Computed values

formula & space group & system & method & remark & result \\
\hline
Co1 Ni2 Si6 & C2/m & $\mathrm{Si_{Co}}^{×}$ defect, 36-atom host supercell, chemical potentials taken from the elemental phases & WC & doubtful: it includes the strain energy of another functional's geometry & ΔE$_f$ 4.08 eV \\
Al1 N1 & - & $\mathrm{Vac_{N}}^{×}$ defect in a sheet, 32-atom cell, N-rich growth conditions & PBE & doubtful & ΔE$_f$ 4.94 eV \\
Al7 Pt3 & Im-3m & - & LDA & - & cell parameter a 8.681 Å \\
3R-WS$_2$ & R3m & - & rev-vdW-DF2 & - & effective mass of electrons 0.56 mₑ \\
Mo1 N3 W2 & P-6m2 & $\mathrm{Vac_{N}}^{×}$ defect (next to 6 W), 24-atom host supercell, chemical potentials taken from the elemental phases & SevenNet-0 (machine-learned potential) & - & ΔE$_f$ 1.33 eV \\
Bi2 S6 Sb1 Y1 & Cm & - & PBE+D3(BJ) & - & cell parameter a 18.25 Å; unit cell dimension b 3.949 Å; lattice constant c 6.954 Å; density ρ 5.477 g/cc; ⟨d$_{NN}$⟩ 2.673 Å; angle β between the conventional lattice vectors a and c 96.68 ° \\
MgHgZnTe3 & P3m1 & - & PET-MAD-S 1.6 (machine-learned potential) & without LO-TO splitting & highest optical phonon frequency at Γ 273 cm-1 \\
Rh3Co2Al5 & C2/m & - & PBE & - & average DOS within approximately ±0.2 eV of the Fermi level 0.365 states/eV per atom \\
C6 Hf5 Sn1 & P-62m & - & PBE & doubtful: the cell and its end members may not have kept one structure & alloy formation enthalpy from the P63mc parent compounds SnC and HfC 104.8 meV/atom \\
Ge2 Se1 Sn2 Te3 & - & sheet & MACE-MPA-0 (machine-learned potential) & - & mixing energy relative to isostructural SnGeSe$_2$ and SnGeTe$_2$ sheets 0.439 meV/atom \\
rhombohedral GeTe(11-20) surface & - & d$_{slab}$ = 10.6 Å & PBE & - & IP 4.89 eV \\
Ag2CuSn & Pmn21 & (100) surface, 9.2 Å film & WC & doubtful: it includes the strain energy of another functional's geometry & specific surface energy 0.79 J/m^2 \\
Cd4 Pb1 S5 & C2/m & - & r²SCAN & - & minimum interatomic distance 2.674 Å \\
Al1 F5 Fe1(100) surface & Immm & d$_{slab}$ = 5.4 Å & PBE & - & E$_{vac}$ − E$_{CBM}$ 4.57 eV \\
ordered Ta$_{0.5}$Nb$_{0.5}$Co$_3$ & P4/mmm & - & PBEsol & - & average DOS within approximately ±0.4 eV of the Fermi level 1.062 states/eV per atom \\
ordered Zr$_{0.5}$Ti$_{0.5}$N(11-20) surface & R-3m & d$_{slab}$ = 7.8 Å & MACE-MPA-0 (machine-learned potential) & - & specific surface energy 2.38 J/m^2 \\